Simulation summary

We ran DD-PBE0 on HSE06 geometries on a P antisite on the Ga site in gallium monophosphide (charge +1, spin 1/2, about C3v symmetry, nucleus: P with 1 P at 2.25 Å and 3 Ga at 2.39 to 2.43 Å, 3.92 Å from the atom with the most spin, mean of 3 alike) (remark: the isotropic part lacks core polarization) and found that its isotropic ³¹P hyperfine coupling a is 53.7 MHz and its axial ³¹P hyperfine coupling b (A∥ = a + 2b) is 17.9 MHz.